{"formula": "a-SiO2 (4.1 OH/nm²)", "case": "band of the Si-O stretch of O bonded to Hf and Si (mixed with the symmetric Hf-O stretch of O bonded to Hf and Si; the higher in wavenumber of 2 such; one mode per cell) at the reacting site after the step O-H* + O-HfCl3* → (O)2HfCl2* + HCl (earlier: HfCl4 binds at O-H and loses Cl as HCl), 1.5 nm² cell", "xc": "r2SCAN+rVV10", "remark": "one small patch, and a learned potential made the glass; the product may have lower forms", "mean bond distance of the stretching bonds [Å]": 1.617, "Cartesian interatomic force constant along the bond [eV/Å²]": 24.4, "band composition (share of the assigned motion) [%]": 49}
{"formula": "the Hf adatom on Al-terminated D022 Al3Hf(101)", "case": "ideal cut, lowest-energy termination", "xc": "DFT-r2SCAN", "remark": "not checked against measurements; its lowest form is Hf on Al's site plus Al adatom; may include the magnetism of the slab's underside; uses lower magnetic states in which it wasn't relaxed", "hop-rate prefactor along [010] (Vineyard, harmonic approximation) [THz]": 0.71, "imaginary frequency of the transition state for diffusion along [010] (absolute value) [THz]": 1.6}
{"formula": "aqueous-phase reaction between Si(OH)3(CH2CH3) and H2O forming CH3(CH3) and Si(OH)4", "case": "undissociated molecules at 1 mol/L in pure water, no explicit solvent", "xc": "r2SCAN-D4/SMD//B3LYP-D4", "remark": "checked against only a few measurements", "ΔG at 25 °C [kJ/mol]": -111.6}
{"formula": "substitutional N at the O site in amorphous InGaZnO4 quenched at 3 K/ps", "case": "at an O site originally bonded to Ga at 1.88 Å, Zn at 2.02 Å, Zn at 2.10 Å, In at 2.29 Å, Fermi level at the conduction band minimum, against ½N2 and ½O2", "xc": "DFT-HSE06", "remark": "a learned potential made the glass; not checked against measurements, and a related check on crystals missed; one site in one model", "ΔE_f (charge -1) [eV]": 3.71}
{"formula": "junction of two C11b MoSi2(110) leads separated by 3 atomic planes of N-terminated NaCl-type TiN(111)", "case": "listed from the bottom up, matched at 3:7:3 surface cells, strained by up to 0.8%, each crystal's close-packed rows turned from the last one's by 19° then 19°", "xc": "DFT-r2SCAN", "remark": "this method missed its lab check; an idealized interface", "adhesion work between TiN and the top MoSi2 [J/m²]": 2.96}
{"formula": "bare Cu(111)", "case": "Se atom (bonded to 2 H, and to Cu of the surface) of intact adsorbed H2Se, coverage 1.14 per nm²", "xc": "r2SCAN ΔSCF on r2SCAN+rVV10 geometries", "remark": "its lab check passed, but had no case like this; its calibration, in a metal, may not carry over", "Se 3d5/2 core-level binding energy relative to E_F (calibrated against one experimental peak) [eV]": 56.30}
{"formula": "near-interfacial V_O defect with one N atom added, a-SiO2 on a-InGaZnO4, model #2", "case": "6.6 Å into the amorphous InGaZnO4 from interface 1", "xc": "DFT-r2SCAN", "remark": "one site in one model; a nearby site is lower; a lower state of another sort isn't counted; a lower structure may be missing; includes a wider rearrangement of the stack; not checked against measurements", "nitrogen binding energy (positive when bound, relative to the free atom) for a charge-conserving reaction at q = +2 [eV]": 3.69}
{"formula": "corundum (Al2O3)", "case": "gold at an interstitial site, in the growth that favours it most, with chemical potentials relative to the elements of 0 eV for Au", "xc": "r2SCAN with HSE06 band edges", "remark": "a lower state may be missing; the guest may have taken a host atom's site; not checked against measurements", "charge-state +2 formation energy (E_F at the VB maximum) [eV]": 4.08, "charge-state +1 formation energy (E_F at the VB maximum) [eV]": 7.19, "defect formation enthalpy with the Fermi energy at midgap [eV]": 11.24}